formula; space group; system; method; remark; result
cubic Ni; Fm-3m; adsorbed S* on the (111) facet, unreconstructed, with the B step (close-packed, with a triangular microfacet), on the vicinal (332) surface with terraces 11.3 Å wide, one S per 7.3 Å of step, with S at the step, bonded to 1 Ni of the step's foot, 2 Ni of the step's edge and 2 Ni of the terrace; r2SCAN+rVV10 on rescaled PBEsol geometries; -; μ(S) 0.1 Bohr magnetons
hexagonal LaPdTl; P-62m; r2SCAN structure; HSE06 + Boltzmann transport with a constant mean free path; not checked against measurements; "orbital magnetoresistance with the field perpendicular to the current (three-axis average, field × mean free path = 100 T nm) 2.3 %; orbital magnetoresistance with the field perpendicular to the current (three-axis average, field × mean free path = 1000 T nm) 52 %; ordinary (orbital) longitudinal magnetoresistance averaged over three axes at a field–mean-free-path product of 100 T nm 1.1 %; ordinary (orbital) longitudinal magnetoresistance averaged over three axes at a field–mean-free-path product of 1000 T nm 21 %"
GaP; -; Cu_Ga; HSE06 hybrid DFT; -; "minimum Cu–P interatomic distance in charge state 0 2.28 Å; Δr(Cu) from the lattice site, q = 0 0.04 Å; minimum Cu–P interatomic distance in charge state -1 2.28 Å; Δr(Cu) from the lattice site, q = -1 0.02 Å; minimum Cu–P interatomic distance in charge state -2 2.26 Å; Δr(Cu) from the lattice site, q = -2 0.01 Å"
atomic carbon incorporated interstitially just below the (100)-oriented Ir surface; -; 1.7 C atoms/nm², most stable site 2.15 to 4.3 Å deep; BEEF-vdW on rescaled rev-vdW-DF2 geometries; "the same calculation in rev-vdW-DF2 missed its lab check on pure metals; the real surface reconstructs, unlike this one"; "E_abs(C) relative to gas-phase CH4 minus 2 H2 (negative = energetically favorable) 3.38 eV; energy relative to adsorbed C 2.33 eV"
amorphous In-Ga-O with In:Ga = 3:1; -; "In atom (bonded to 4 O and 1 H; to 5 O without the defect; 1.86 Å from the defect) at interstitial H (charge -1; as H on metal; nearest metals In at 1.8 Å, In at 1.9 Å, Ga at 3.1 Å, In at 3.2 Å and In at 3.4 Å)"; r2SCAN meta-GGA; "such values missed their lab check, which had only other elements; a learned potential made the glass; usually not the lowest form at this charge; includes a lasting rearrangement of the glass"; "indium-115 quadrupolar coupling C_Q -153 MHz; electric field gradient asymmetry parameter 0.69"
wurtzite BeO; P63mc; Zn on Be's site, charge -2, no free-carrier scattering, 1e20 defects/cm³, averaged over directions; HSE06 (partly with r2SCAN force constants) + T-matrix and Boltzmann transport; "the same calculation in r2SCAN missed its lab check on dopants that give free carriers; the defect's scattering is probably a little low"; "decrease in the lattice contribution to the thermal conductivity at 300 K 71 %; defect contribution to the thermal resistivity at 300 K 6.4 m K/kW"
a-In–Ga–Zn–O with cation ratio In:Ga:Zn = 4:1:1; -; nearest metal to an H on metal at interstitial H (charge -1); LAK on r2SCAN geometries; "such values missed their lab check; a learned potential made the glass; some sites include a lasting rearrangement of the glass; most sites probably have a lower form"; "mean absolute ⁶⁷Zn NQCC (C_Q) across 5 sites where that atom is Zn 22.6 MHz; minimum absolute nuclear quadrupole coupling constant C_Q of zinc-67 among 5 sites where that atom is zinc 18.2 MHz; greatest magnitude of C_Q = e²qQ/h for ⁶⁷Zn among 5 sites where the species is Zn 32.1 MHz; 1σ variation over 5 Zn sites in the unsigned ⁶⁷Zn NMR quadrupolar coupling C_Q 5.8 MHz"
first intermediate in the aqueous cleavage of the Ge-O bond of GeCl(OH)2-OGeH3 (a cluster model of GeO2) by acid hydrolysis with H3O⁺; -; "3 further explicit waters, etchant at 1 mol/L, associative path; at this point: adduct"; ωB97M-V/SMD//B3LYP-D4; -; "Ge-O Wiberg bond order (bond to the leaving group) 0.58; q_IAO(central Ge) 1.62 e; IAO partial charge of the leaving oxygen atom -0.78 e"
product complex of the gas-phase protolysis Ir(EtCp)(chd) + HI → Ir(chd)I + EtCpH; -; "singlet; EtCpH: 1-ethylcyclopentadiene, chd: 1,3-cyclohexadiene"; ωB97X-D3(BJ); -; "hydrogen–carbon distance for the bond that the reaction forms 1.10 Å; MBO of the H–C bond that forms in the reaction 0.95"
metal-insulator-metal stack (amorphous HfO2, TaN(001) electrodes); -; model's 38 N atoms bonded to six Ta in the electrode in a stack; PBEsol on r2SCAN geometries; "atoms' shifts narrowly missed their lab check; one small model of the interface"; "mean initial-state N 1s CLS relative to the average BE in the electrode interior 0.12 eV; minimum initial-state ΔEB(N 1s) relative to the mean EB inside the electrode -0.25 eV; max. initial-state N 1s BE shift vs. the mean BE inside the electrode 0.35 eV"
Sc(Me-amd)2 adsorbed on Al/Sc-terminated Al3Sc(111); -; Me-amd: N,N'-dimethylacetamidinate; rev-vdW-DF2; -; "closest Sc(ads)–Al(surf) contact 2.90 Å; shortest adsorbate-surface Sc-Sc bond length 3.46 Å; closest N(ads)–Sc(surf) contact 2.32 Å; longest Sc–N bond in the adsorbed species 2.34 Å; longest C–N bond in the adsorbed species 1.48 Å; longest Sc–C bond in the adsorbed species 2.65 Å"
a-SiC:H with 42 at.% H (modeled as Si40C44H60); -; one CH4 molecule, at one cell's lowest site, centred 2.24 Å from the nearest atom of the undisturbed glass, closest contact H to H 2.03 Å; r2SCAN+rVV10; "not checked against measurements; the glass is a bond-switching model"; "solution energy (relative to the free gas, negative if bound) 0.12 eV; zero-point correction to the dissolution energy 0.10 eV"
CHCHCCH adsorbed on the Rh(111) surface; -; -; r2SCAN+rVV10//rev-vdW-DF2; "the same calculation in rev-vdW-DF2 missed its lab check; the slab's lower magnetic state isn't used"; formation energy with CH4(g) and H2(g) as reference states 4.16 eV
gaseous CH2Cl2; -; name: dichloromethane; B2GP-PLYP-D3(BJ)//ωB97X-D3(BJ); not checked against measurements; "adiabatic EA (anion relaxes to weakly associated fragments) 0.64 eV; VDE of the anion (dissociated into weakly bound fragments) 3.94 eV"
isolated H⁰–Mn⁰ atom pair; -; lowest electronic state found, relative to the separate atoms; scalar-relativistic PBE0; not checked against measurements; "E_int at R = 0.25 Å 392.6 eV; E_int at R = 0.3 Å 261.4 eV; E_int at R = 0.35 Å 178.2 eV; E_int at R = 0.4 Å 124.2 eV; E_int at R = 0.45 Å 88.43 eV; E_int at R = 0.5 Å 64.19 eV"
monoclinic HfZrO4; Pc; nearest-neighbor Si_Hf–O_i pair, polar orthorhombic phase, Hf and Zr in alternate (001) planes, charge 0, C1 symmetry, atom: the defect's Si, with 6 O as neighbours; r2SCAN meta-GGA; the structure may be metastable in r2SCAN; "highest single-atom vibrational wavenumber with all other atoms frozen 587 cm^-1; middle principal Einstein frequency of the atom with the rest of the lattice held fixed 464 cm^-1; single-atom vibrational frequency in the softest direction with all other atoms frozen 393 cm^-1"